DFT results

When In2NP (P4/nmm) (at 2 GPa) is calculated with LAK, the calculated energy gap is 0.00 eV.